Simulation summary

| Crystal | Space group | System | Theory | Ionization potential [eV] |
|---|---|---|---|---|
| Ba2MnO4 | Pnma, no. 62 | (0 0 1) surface | DFT-r2SCAN | 2.25 |
| chlorotrifluorosilane | Cmc2_1, no. 36 | (1 1 0) surface | r2SCAN+rVV10 | 8.83 |
| InGaS3 | Cmc2_1, no. 36 | (0 1 0) surface | r2SCAN+rVV10 | 7.06 |
| KScSiO4 | Pnma, no. 62 | (0 1 0) surface | DFT-r2SCAN | 5.62 |
| Na6Ca3U2O12 | C2, no. 5 | (1 0 0) surface | DFT-r2SCAN | 4.65 |
| Ag2MgSnTe4 | I-42m, no. 121 | (0 0 1) surface | r2SCAN+rVV10 | 5.28 |
| RbIn5S8 | C2/m | (201) surface | DFT-r2SCAN | 5.47 |
| hafnium germanate | I4_1/a, no. 88 | (0 0 1) surface | r2SCAN+rVV10 | 7.91 |
| calcite-type GaBO3 | R-3c | (10-14) surface | DFT-r2SCAN | 7.77 |
| SrZnAsF | P4/nmm, no. 129 | (1 0 2) surface | r2SCAN+rVV10 | 3.58 |
| phosphoryl dibromide fluoride | P2_1/c, no. 14 | (1 0 0) surface | r2SCAN+rVV10 | 7.77 |
| CaAgF5 | P-1, no. 2 | (0 1 -1) surface | DFT-r2SCAN | 7.86 |
| RaF2 | Fm-3m | (111) surface | r2SCAN+rVV10 | 7.38 |
| monoclinic potassium tetrafluoroargentate(II) | - | (1 0 -2) surface | DFT-r2SCAN | 5.25 |
| Rb2TeS4 | C2/m, no. 12 | (1 1 0) surface | r2SCAN+rVV10 | 3.71 |
| PbAl2O(BO3)2 | R32 | (0001) surface | DFT-r2SCAN | 5.51 |
| zirconium nitride fluoride | P2_1/c, no. 14 | (1 0 0) surface | DFT-r2SCAN | 5.64 |
| KCu2VS4 | Ama2, no. 40 | (0 1 0) surface | DFT-r2SCAN | 4.56 |
| CdAlSbS | R3m, no. 160 | (11-20) surface | r2SCAN+rVV10 | 5.29 |
| triclinic CaGe2O5 | - | (1 1 0) surface | DFT-r2SCAN | 6.89 |
| CdMnS2 | P3m1, no. 156 | (11-20) surface | DFT-r2SCAN | 5.96 |
| YSb3S6 | P2_1/m, no. 11 | (1 0 1) surface | r2SCAN+rVV10 | 5.68 |
| Au2BrCl3 | P-1, no. 2 | (0 1 1) surface | r2SCAN+rVV10 | 6.51 |
| Y3ScO6 | Ia-3, no. 206 | (1 1 1) surface | DFT-r2SCAN | 5.73 |